Computed values

gas-phase dissociation GeMe2(iPr)⁻ → GeMe(iPr)⁻ + CH3 by ωB97M-V//ωB97X-D3(BJ) (remark: not checked against measurements) -> D(0 K) 2.79 eV
gas-phase dissociation Hf(NMe2)(OH)2⁺ → Hf(NMe2)(OH) + OH⁺ by ωB97M-V//ωB97X-D3(BJ) (remark: not checked against measurements) -> D(0 K) 12.45 eV